First-principles data

r2SCAN + SOC run on ScFeRh4Ga2 in P4/mmm finished: MCA constant = 0.22 MJ/m³, MAE = 0.16 meV per magnetic atom
r2SCAN + SOC run on Sc3FePd2 in P4/mmm finished: MCA constant = -0.21 MJ/m³, MAE = -0.13 meV per magnetic atom
r2SCAN + SOC run on MnCoZn in I4mm finished: MCA constant = 0.17 MJ/m³, MAE = 0.020 meV per magnetic atom
r2SCAN + SOC run on CrRh9Pt2 in P4/mmm finished: MCA constant = 0.17 MJ/m³, MAE = 0.18 meV per magnetic atom
r2SCAN + SOC run on RbVF4 in Cmmm finished: MCA constant = 0.046 MJ/m³, MAE = 0.028 meV per magnetic atom
r2SCAN + SOC run on Zr3NbFe4 in P4/mmm finished: MCA constant = 0.078 MJ/m³, MAE = 0.015 meV per magnetic atom
r2SCAN + SOC run on WCo2Rh in Amm2 finished: MCA constant = 0.15 MJ/m³, MAE = 0.024 meV per magnetic atom
r2SCAN + SOC run on K3ScCr2S6 in C2/m finished: MCA constant = 0.0019 MJ/m³, MAE = 0.0015 meV per magnetic atom
r2SCAN + SOC run on NiTeSe2 in R-3m finished: MCA constant = -0.0021 MJ/m³, MAE = -0.0012 meV per magnetic atom
r2SCAN + SOC run on Co2PdPt2 in C2/m finished: MCA constant = 0.31 MJ/m³, MAE = 0.066 meV per magnetic atom
r2SCAN + SOC run on V4Fe in C2/m finished: MCA constant = 0.071 MJ/m³, MAE = 0.0094 meV per magnetic atom
r2SCAN + SOC run on La2HfFe9 in R-3m finished: MCA constant = -0.27 MJ/m³, MAE = -0.035 meV per magnetic atom
r2SCAN + SOC run on Ti2CrMnIr2Al2 in P-4m2 finished: MCA constant = 0.015 MJ/m³, MAE = 0.010 meV per magnetic atom
r2SCAN + SOC run on HfMn2Ga4 in I4/mmm finished: MCA constant = 1.37 MJ/m³, MAE = 0.46 meV per magnetic atom
r2SCAN + SOC run on VFe4Ga in C2/m finished: MCA constant = 0.56 MJ/m³, MAE = 0.051 meV per magnetic atom, μ₀H_K = 1.1 T, dimensionless magnetic hardness (κ) = 0.66, theoretical maximum energy product = 323 kJ/m³
r2SCAN + SOC run on C14H28MnN6O4S2 in P-1 finished: MCA constant = 0.0013 MJ/m³, MAE = 0.0042 meV per magnetic atom
r2SCAN + SOC run on Sr2MnN2 in C2/m finished: MCA constant = 0.024 MJ/m³, MAE = 0.014 meV per magnetic atom
r2SCAN + SOC run on Ni2PdPt in Pmmm finished: MCA constant = 2.07 MJ/m³, MAE = 0.34 meV per magnetic atom, μ₀H_K = 9.1 T, dimensionless magnetic hardness (κ) = 2.81, theoretical maximum energy product = 65 kJ/m³
r2SCAN + SOC run on ScMnRh6 in P4/mmm finished: MCA constant = -0.049 MJ/m³, MAE = -0.035 meV per magnetic atom
r2SCAN + SOC run on Mn7SnN2 in P4/mmm finished: MCA constant = -0.012 MJ/m³, MAE = -0.0013 meV per magnetic atom, spin magnetization = 0.33 T
r2SCAN + SOC run on La2Co3 in Immm finished: MCA constant = 0.26 MJ/m³, MAE = 0.055 meV per magnetic atom
r2SCAN + SOC run on MgV5Ru6 in Immm finished: MCA constant = 0.018 MJ/m³, MAE = 0.0037 meV per magnetic atom
r2SCAN + SOC run on Ag2TiV2Se6 in C2/m finished: MCA constant = 0.075 MJ/m³, MAE = 0.054 meV per magnetic atom, μ₀H_K = 0.94 T
r2SCAN + SOC run on Co2Ni in Immm finished: MCA constant = 1.15 MJ/m³, MAE = 0.076 meV per magnetic atom, μ₀H_K = 1.8 T, dimensionless magnetic hardness (κ) = 0.75, theoretical maximum energy product = 507 kJ/m³
r2SCAN + SOC run on Mn3Pd12Bi in P4/mmm finished: MCA constant = 0.071 MJ/m³, MAE = 0.036 meV per magnetic atom
r2SCAN + SOC run on Sc4Co3Pt in R-3m finished: MCA constant = 1.96 MJ/m³, MAE = 0.53 meV per magnetic atom
r2SCAN + SOC run on MnPS3 in P-31m finished: MCA constant = 0.0031 MJ/m³, MAE = 0.0019 meV per magnetic atom
r2SCAN + SOC run on V2MoRh in Cmcm finished: MCA constant = 0.15 MJ/m³, MAE = 0.017 meV per magnetic atom
r2SCAN + SOC run on TiCr2Mn3 in P4/mmm finished: MCA constant = -0.13 MJ/m³, MAE = -0.014 meV per magnetic atom
r2SCAN + SOC run on V4Fe5Al in P4/mmm finished: MCA constant = -0.082 MJ/m³, MAE = -0.0070 meV per magnetic atom
r2SCAN + SOC run on Ni2Pd2Cu in Cmmm finished: MCA constant = 0.92 MJ/m³, MAE = 0.18 meV per magnetic atom, μ₀H_K = 6.7 T, dimensionless magnetic hardness (κ) = 3.13, theoretical maximum energy product = 24 kJ/m³
r2SCAN + SOC run on NiPd3Au4 in I4/mmm finished: MCA constant = 0.0007 MJ/m³, MAE = 0.0006 meV per magnetic atom